r2SCAN gives SiW (space group P213, #198) a B_0 of 249 GPa.
r2SCAN gives GaSiTa3 (space group Pmc21, #26) a B_0 of 211 GPa.
r2SCAN predicts that Ga2MoTi3 (space group P-3m1, #164) has a B_0 of 153 GPa.
r²SCAN+U predicts that Ca2CrO4 (space group Pna21, #33) has a B_0 of 97 GPa.
r²SCAN+U+rVV10 gives Ni3(PO4)2·8H2O (space group C2/m, #12) a B_0 of 58 GPa.
r2SCAN predicts that ErFeIr (space group Imma, #74) has a B_0 of 158 GPa.
r2SCAN gives CrCuSe4Zr (space group P4122, #91) a B_0 of 76 GPa.
r2SCAN predicts that La2Cu6P5 (space group I4/mmm) has a B_0 of 106 GPa.
r2SCAN predicts that I8Rb2Sr3 (space group C2/m, #12) has a B_0 of 10 GPa.
r²SCAN+rVV10 predicts that spinel MgS4Y2 (space group Fd-3m, #227) has a B_0 of 68 GPa.
r²SCAN+rVV10 gives AgZn2AlTe4 (space group I-42m) a B_0 of 51 GPa.
r2SCAN gives TcZn4Zr5 (space group P4/mmm, #123) a B_0 of 124 GPa.
r2SCAN gives FeY (space group R-3m, #166) a B_0 of 33 GPa.
r2SCAN predicts that shirokshinite (F2KMg2NaO10Si4) has a B_0 of 74 GPa.
r2SCAN predicts that CdLiO2Rb (space group C2/m, #12) has a B_0 of 52 GPa.
r2SCAN predicts that Ba3Al2Ge2 (space group Immm) has a B_0 of 36 GPa.